DFT results

| Compound | Space group | Case | Method | Remark | Result |
|---|---|---|---|---|---|
| beta-trisilicon tetranitride | - | point defect S_N, on the N site with 3 Si neighbours at a mean 1.74 Å, net spin 0 μB at charge -1 and 1 μB at charge -2, in a metastable form at charge -1 | DFT-HSE06 | it has rearranged away from the named sites; one charge is never the lowest (negative U); such values missed their lab check | emission linewidth at 0 K for hole capture by the -2 charge state 0.48 eV |
| monoclinic hafnium(IV) oxide | P2_1/c | point defect Rh_Hf, net spin 1 μB at charge 0 and 0 μB at charge -1 | DD-r2SCAN | the host also self-traps holes; such values missed their lab check | emission linewidth at 0 K for hole capture by the -1 charge state 0.50 eV |
| gallium mononitride | - | point defect W_i, net spin 2 μB at charge +2 and 1 μB at charge +1, in a metastable form at charge +1 | DD-r2SCAN | such values missed their lab check | emission linewidth at 0 K for hole capture by the +1 charge state 0.38 eV |
| elemental silicon | - | (Zn_Si + Pt_Si) complex, net spin 0 μB at charge 0 and 1 μB at charge -1 | DFT-HSE06 | such values missed their lab check | emission linewidth at 0 K for hole capture by the -1 charge state 0.09 eV |
| 4H-carborundum | - | (V_Si + F_C) complex, on the hexagonal site of C and the quasi-cubic site of Si, net spin 1 μB at charge 0 and 0 μB at charge -1 | HISS | such values missed their lab check | spectral width of the emission at T = 0 K (e⁻ capture, initial q = 0) 0.46 eV; emission linewidth at 0 K for hole capture by the -1 charge state 0.44 eV |